alpha-cristobalite SiO2 (101) surface carrying 4.9 × 10¹⁴ single silanols/cm², band of the O-H stretch of hydrogen-bonded OH bonded to Si (one mode per cell) at the reacting site after the step O-MoCl3(OH)* + H2O → O-MoCl2(OH)2* + HCl (earlier: MoCl5 binds at O-H and loses Cl as HCl, then H2O replaces the grafted group's Cl with OH, releasing HCl), cell area 1.6 nm² | PBEsol (remark: not checked against measurements; the product may have lower forms) | infrared intensity (per cell, field normal to the surface): 210 km/mol